Formula, Space group, Case, Theory, Remark, Result
(001)-oriented KSbS2 surface, No. 15, 14.8 Å film, r2SCAN, doubtful: it includes the strain energy of another functional's geometry, E_surf 0.17 J/m²
(11-20)-oriented PtNi2Si6 surface, No. 164, 5.9 Å film, PBE, -, density of states within about 0.2 eV of the Fermi energy 0.519 states/eV per atom
zinc iodide (ZnI2), -, freestanding sheet, r2SCAN, -, ionization energy 6.35 eV
magnesium metastannate (MgSnO3), No. 12, "(001) surface, 18.1 Å film", PBEsol, -, E_surf 0.90 J/m²